calcium rhodium silicide (Ca2RhSi) (space group Amm2, No. 38)
functional: r²SCAN
magnetic moment: 0.0 Bohr magnetons per atom